Simulation summary

formula, symmetry, case, functional, result, experiment
Pm16TeSe7O48, P-1, -, r2SCAN meta-GGA, density 6.61 g/cm³; energy above competing phases 52 meV/atom, -
Nd2NiCoO6, P21/c, -, r2SCAN meta-GGA, density 7.49 g/cm³; energy above competing phases -9 meV/atom, -
Sc2In4O9, P-3c1, -, r2SCAN+U, density 6.18 g/cm³; energy above competing phases 41 meV/atom, -
TaV2 Laves phase, Fd-3m, -, r2SCAN meta-GGA, density 10.50 g/cm³; energy above competing phases 15 meV/atom; cohesive energy 5.85 eV/atom; states at Fermi level 1.72 per eV per atom, -
AgInSiSe4, I-4, -, r2SCAN+rVV10, density 5.30 g/cm³; energy above competing phases -3 meV/atom; cohesive energy 3.58 eV/atom, -
NiFeS4, P2_1/c, -, r2SCAN meta-GGA, density 4.73 g/cm³; energy above competing phases 15 meV/atom; cohesive energy 3.96 eV/atom, -
ScPd2In4, P4/mmm, -, r2SCAN meta-GGA, density 8.33 g/cm³; energy above competing phases 19 meV/atom; cohesive energy 3.69 eV/atom; states at Fermi level 0.37 per eV per atom, -
ScAsS, Pnma, -, r2SCAN+rVV10, density 4.67 g/cm³; energy above competing phases 24 meV/atom; cohesive energy 5.01 eV/atom; states at Fermi level 0.01 per eV per atom, -
CaNiPd3O8, R-3m, -, r2SCAN meta-GGA, density 5.22 g/cm³; energy above competing phases 31 meV/atom; cohesive energy 4.28 eV/atom, -
Y7Pt3, P6_3mc, -, r2SCAN meta-GGA, density 7.44 g/cm³; energy above competing phases 15 meV/atom; cohesive energy 5.47 eV/atom; states at Fermi level 1.13 per eV per atom, -
Fe3SnGe, R-3m, -, r2SCAN meta-GGA, density 7.79 g/cm³; energy above competing phases 66 meV/atom; cohesive energy 4.22 eV/atom; states at Fermi level 0.62 per eV per atom, -
ScPd6Cu, Fm-3m, -, r2SCAN meta-GGA, density 10.36 g/cm³; energy above competing phases 55 meV/atom; cohesive energy 4.50 eV/atom; states at Fermi level 0.81 per eV per atom, -
CeCuAgIn, F-43m, -, r2SCAN meta-GGA, density 8.40 g/cm³; energy above competing phases 63 meV/atom; cohesive energy 3.58 eV/atom; states at Fermi level 0.56 per eV per atom, -
magnesium acetylide, P4_2/mnm, -, r2SCAN meta-GGA, density 2.10 g/cm³; energy above competing phases 310 meV/atom; cohesive energy 5.34 eV/atom, density 2.07 g/cm³ (tetragonal)
BaV3O8, P2_1/m, -, r2SCAN meta-GGA, density 4.30 g/cm³; energy above competing phases -14 meV/atom; cohesive energy 6.04 eV/atom, -
ThRh3As2, C2/m, -, r2SCAN meta-GGA, density 11.03 g/cm³; energy above competing phases -22 meV/atom; cohesive energy 5.62 eV/atom; states at Fermi level 0.52 per eV per atom, -
Pb4SeS3, R-3m, -, r2SCAN+rVV10, density 7.75 g/cm³; energy above competing phases 4 meV/atom; cohesive energy 3.71 eV/atom, -
Sc5Zr4N10, P-1, -, r2SCAN meta-GGA, density 5.22 g/cm³; energy above competing phases 35 meV/atom; cohesive energy 6.78 eV/atom; states at Fermi level 0.13 per eV per atom, -
Pr2Ti2O5S2, I4/mmm, -, HSE06 hybrid DFT, density 5.01 g/cm³; energy above competing phases -17 meV/atom, -
AgInTe2, I-42d, no spin, r2SCAN+rVV10, density 5.94 g/cm³; cohesive energy 3.03 eV/atom, "AgInTe2 (I-42d): cohesive energy 2.68 eV per atom (mass spectrometry); AgInTe2 (chalcopyrite, I-42d): density 6.12 g/cm³ (X-ray)"
Na6Cd7S10, Cm, -, r2SCAN+rVV10, density 3.87 g/cm³; energy above competing phases 17 meV/atom; cohesive energy 3.03 eV/atom, -
TiTaSe, P4/nmm, -, vdW-DF-cx, density 9.37 g/cm³; energy above competing phases 344 meV/atom; states at Fermi level 0.96 per eV per atom, -
melilite-type Ca2ZnGe2O7, -, -, r2SCAN meta-GGA, density 4.10 g/cm³; energy above competing phases 29 meV/atom; cohesive energy 5.13 eV/atom, -
MgTeO4, P2_1/c, -, r2SCAN+rVV10, density 5.41 g/cm³; energy above competing phases -54 meV/atom; cohesive energy 4.46 eV/atom, -